Calculated properties

When a Ga atom (bonded to 4 O at 1.80 to 1.89 Å) (the lower in coupling of 2 such) in non-crystalline Ga-Zn oxide of metal composition Ga:Zn = 5:1 (pristine, quenched model 4) is calculated with LAK on r2SCAN geometries (remark: such values missed their lab check; a learned potential made the glass), the quadrupole coupling C_Q of ⁷¹Ga is 13.4 MHz.
When a Ga atom (bonded to 4 O; 3.62 Å from the defect) at an O vacancy holding one H (charge +1; as H on metal; the missing O was bonded to 2 Ga and 1 Zn; nearest metals Ga at 1.6 Å, Zn at 2.4 Å, Ga at 2.4 Å, Ga at 3.1 Å and Ga at 3.1 Å) in non-crystalline Ga-Zn oxide of metal composition Ga:Zn = 2:1 is calculated with HSE06 on r2SCAN geometries (remark: such values missed their lab check; a learned potential made the glass), the quadrupole coupling C_Q of ⁷¹Ga is -18.6 MHz.
When a Ga atom (bonded to 6 O; 3.53 Å from the defect) at an O vacancy holding one H (charge +1; as H on metal; the missing O was bonded to 3 Ga; nearest metals Ga at 1.6 Å, Ga at 2.8 Å, Ga at 3.0 Å, Ga at 3.1 Å and Ga at 3.3 Å) in amorphous Ga2O3 (a-Ga2O3) is calculated with r2SCAN (remark: such values missed their lab check; a learned potential made the glass), the quadrupole coupling C_Q of ⁷¹Ga is -22.2 MHz and the field-gradient asymmetry η is 0.45.
When a Ga atom (bonded to 4 O; 3.51 Å from the defect) at an O vacancy holding one H (charge -1; as H on metal; the missing O was bonded to 2 Ga and 1 Zn; nearest metals Ga at 1.3 Å, Ga at 1.7 Å, Zn at 2.1 Å, Ga at 3.0 Å and Ga at 3.5 Å) in a-InGaZnO (In:Ga:Zn = 1:4:1) is calculated with LAK on r2SCAN geometries (remark: such values missed their lab check; a learned potential made the glass; metals trap two of the electrons, and in HSE06 such forms are almost never as stable as charge +1), the quadrupole coupling C_Q of ⁷¹Ga is 17.7 MHz.
When a Ga atom (bonded to 5 O; to 4 O without the defect; 3.80 Å from the defect) at an O vacancy (charge +2; the missing O was bonded to 3 Ga; nearest metals Ga at 2.1 Å, Ga at 2.3 Å, Ga at 2.7 Å, Ga at 2.7 Å and Ga at 3.8 Å) in non-crystalline In-Ga oxide of metal composition In:Ga = 1:5 is calculated with HSE06 on r2SCAN geometries (remark: such values missed their lab check; a learned potential made the glass), the quadrupole coupling C_Q of ⁷¹Ga is 13.8 MHz.